crystal; space group; functional; calculated density [g/cm³]
ScCo4B4 (scandium cobalt boride); P42/nmc; DFT-r2SCAN; 6.54